{"formula": "Bi_Pd substitutional defect in amorphous Pd80Si20", "case": "mean over sites", "xc": "RPBE on r2SCAN geometries", "remark": "not checked against measurements; a learned potential made the glass; sites were chosen for an easy hop of the host's atom", "migration barrier into a neighboring Pd vacancy [eV]": 0.17}